## MgCoB in P4/nmm, no. 129
r2SCAN meta-GGA results
lattice constant a: 3.497 Å
lattice constant c: 5.666 Å
density: 4.509 g/cm³
mean distance to the nearest neighbour: 2.208 Å
shortest distance between two atoms: 2.008 Å

## TiCu3Al2 in P63/mmc
EAM (force field) results
remark: doubtful: it relaxed to a cell whose proportions differ from the given one's by over 8%; without LO-TO splitting
highest zone-center phonon frequency: 276 cm-1

## MgIrP (100) in Pnma, no. 62, 6.4-Å-thick slab
DFT-LDA results
remark: doubtful: it includes the strain energy of another functional's geometry
surface energy: 1.56 J/m2

## Pd2AuSn4 (110) in C2/m, no. 12, 7.5-Å-thick slab
PET-OMat-S (machine-learned potential) results
surface energy: 0.56 J/m2

## Cd3Zn2Se2Te3 in Cm, Au substituting for Cd (next to 4 Se), 1 in 9
HSE06 hybrid DFT results
remark: doubtful: it includes the strain energy of another functional's geometry
substitution energy: 2.51 eV

## Cu2ZnI4 (101) in I-42m, no. 121, 10.6-Å-thick slab
sX-LDA results
electron affinity: 3.21 eV

## FeCoPt4Ni2 (100) in I4/mmm, no. 139, 3.8-Å-thick slab
r2SCAN meta-GGA results
work function: 5.23 eV

## Pd3Ag8 in C2/m, no. 12
DFT-LDA results
density of states within about 0.4 eV of the Fermi level: 0.274 states/eV per atom

## ZnHg2Te3 in Cmc2_1, no. 36
r2SCAN meta-GGA results
density: 7.123 g/cm³
mean distance to the nearest neighbour: 2.711 Å
lattice constant a: 13.57 Å
lattice constant b: 7.845 Å
lattice constant c: 7.440 Å
mean distance from Zn to its 4 nearest neighbours: 2.651 Å

## In2AsSb (110) in Pmc2_1, no. 26, 11.6-Å-thick slab
HSE06 hybrid DFT results
electron affinity: 3.96 eV

## BeCuGaSe3 in Cm, no. 8
DFT (PBEsol) results
shear modulus (Hill average): 35.47 GPa
Young's modulus (Hill average): 91.71 GPa
Poisson's ratio (Hill average): 0.293
longitudinal speed of sound in a polycrystal: 4.806 km/s
transverse speed of sound in a polycrystal: 2.601 km/s

## V5B2Ge in Fmmm, no. 69, Zn_{Ge} center, 1 out of 4
BLYP results
density of states within about 0.4 eV of the Fermi level: 0.596 states/eV per atom

## Ta2FeB2 in P4/mbm, no. 127, neutral Ta_{Fe} center, vs. pure elements, 30 atoms/cell
r2SCAN meta-GGA results
remark: doubtful: it includes the strain energy of another functional's geometry
formation energy: 0.96 eV

## D022 NbPd3 in I4/mmm, no. 139, Zn_{Pd} center (site 2 of 2), 1 out of 27
HSE06 hybrid DFT results
density of states within about 0.4 eV of the Fermi level: 0.385 states/eV per atom

## Zr2In9 in P-3
DFT-LDA results
density of states within about 0.4 eV of the Fermi level: 0.450 states/eV per atom

## Hf2PdCu in P4/mmm
PBEsol+DMFT results
largest lasting moment of a d shell in the paramagnet: 0.028 μB
largest instantaneous moment of a d shell: 0.827 μB
mass enhancement of the quasiparticles: 1.004